First-principles data

| compound | space group | theory | calculated E_gap [eV] |
|---|---|---|---|
| Y2YbLa2 | R-3m | DFT-r2SCAN | 0.00 |
| Ga2Hg3S2Br4 | C2/m | DFT-HSE06 | 3.08 |